DD-RSH-CAM predicts that Mo replacing B in Al₇BN₈ (Cm) (an ordered alloy) (remark: less sure for a partly filled d or f shell) has an ε(−1/0) − Ev of 4.22 eV and an Ec − ε(−1/0) of 1.70 eV.

dielectric-dependent range-separated hybrid r2SCAN gives Se on W's site in free-standing monolayer WSe2 (2H) under 2% biaxial compression (remark: such values missed their lab check) an ε(0/+1) − Ev of 0.48 eV, an Ec − ε(0/+1) of 2.19 eV, an ε(+1/0) − E_vac of -5.22 eV, an ε(−1/0) − Ev of 1.54 eV, an Ec − ε(−1/0) of 1.13 eV and an ε(0/-1) − E_vac of -4.16 eV.

DD-r2SCAN predicts that Ir replacing Hf in baddeleyite-type HfO₂ (in its lowest form at each charge) (remark: the spin is unsure; not checked against measurements) has an ε(0/+1) − Ev of 1.95 eV, a pressure dependence of the (+1/0) level above EV, d(ET − EV)/dP of 31 meV/GPa and a ∂(E_CBM − ε(+1/0))/∂P of -24 meV/GPa.

HISS predicts that Se replacing C in 4H-CSi (P6₃mc) (on the hexagonal site of C, net spin 1 μB at charge +1 and 0 μB at charge 0) (remark: this method missed its lab check) has an ε(0/+1) − Ev of 3.17 eV and an Ec − ε(0/+1) of 0.51 eV.